Crystal; Space group; Functional; Result
TlC2N3; Cmcm, no. 63; r2SCAN+rVV10; "lowest optical vibration 15 cm⁻¹; highest vibration at Γ, with the longitudinal shift 2311 cm⁻¹; total width of the hyperbolic ranges 289 cm⁻¹"
NbO2I; P4mm; r2SCAN+rVV10; "lowest optical vibration -158 cm⁻¹; highest vibration at Γ, with the longitudinal shift 803 cm⁻¹"
Tl2BeCl4; Pnma, no. 62; r2SCAN+rVV10; "lowest optical vibration 21 cm⁻¹; highest vibration at Γ, with the longitudinal shift 584 cm⁻¹; total width of the hyperbolic ranges 115 cm⁻¹; lowest polar vibration 23 cm⁻¹"
RaPb2F6; Immm, no. 71; r2SCAN+rVV10; "lowest optical vibration 42 cm⁻¹; top vibration frequency 331 cm⁻¹"
BeThO3; P21/m, no. 11; r2SCAN+rVV10; "lowest optical vibration -100 cm⁻¹; highest vibration at Γ, with the longitudinal shift 1123 cm⁻¹"
zircon-type NbBO4; -; r2SCAN+rVV10; "lowest optical vibration 143 cm⁻¹; highest vibration at Γ, with the longitudinal shift 1150 cm⁻¹; total width of the hyperbolic ranges 422 cm⁻¹; lowest polar vibration 314 cm⁻¹"
Ra4PtSe3; P4/mmm, no. 123; r2SCAN+rVV10; "lowest optical vibration 27 cm⁻¹; highest vibration at Γ, with the longitudinal shift 151 cm⁻¹"
cubic perovskite CsSnBr3; -; r2SCAN+rVV10; "lowest optical vibration 28 cm⁻¹; highest vibration at Γ, with the longitudinal shift 162 cm⁻¹; frequency of Cs in step with its own copies 28 cm⁻¹"
TiWO2F6; Amm2, no. 38; r2SCAN+rVV10; "lowest optical vibration 76 cm⁻¹; highest vibration at Γ, with the longitudinal shift 1062 cm⁻¹; total width of the hyperbolic ranges 772 cm⁻¹"
NbCl5; I4/m, no. 87; r2SCAN+rVV10; "lowest optical vibration -153 cm⁻¹; highest vibration at Γ, with the longitudinal shift 425 cm⁻¹"
La3Os4Ge16; I4/mmm; r²SCAN; "lowest optical vibration 30 cm⁻¹; highest vibration at Γ, without the longitudinal shift 278 cm⁻¹; frequency of La in step with its own copies 66 cm⁻¹"
Li3BiSe2Br2; R-3m, no. 166; r2SCAN+D4; "lowest optical vibration 40 cm⁻¹; highest vibration at Γ, with the longitudinal shift 330 cm⁻¹; total width of the hyperbolic ranges 109 cm⁻¹; lowest polar vibration 40 cm⁻¹"
SrPbI4; P2/c; r2SCAN+rVV10; "lowest optical vibration 21 cm⁻¹; top vibration frequency 138 cm⁻¹"
NbO2(ClO2); C2, no. 5; r2SCAN+rVV10; "lowest optical vibration 42 cm⁻¹; highest vibration at Γ, with the longitudinal shift 886 cm⁻¹; total width of the hyperbolic ranges 694 cm⁻¹; lowest polar vibration 42 cm⁻¹"
Pb3CdI8; R-3m, no. 166; r2SCAN+rVV10; "lowest optical vibration 11 cm⁻¹; top vibration frequency 133 cm⁻¹"
WOI3; Immm; r2SCAN+rVV10; "lowest optical vibration 30 cm⁻¹; highest vibration at Γ, with the longitudinal shift 663 cm⁻¹"